Simulation summary

Si: the Si(001) surface with 2 F and 1 O added, structure 51a699 | PBEsol | energy change from the start -4.40 eV